{"compound": "Sr₃Pd₃GeP₂", "space_group": "P6̄m2, No. 187", "method": "r²SCAN+rVV10", "formation enthalpy [eV per atom]": -1.0}
{"compound": "CaHgO₂", "space_group": "R3̄m, No. 166", "method": "r²SCAN", "formation enthalpy [eV per atom]": -1.9}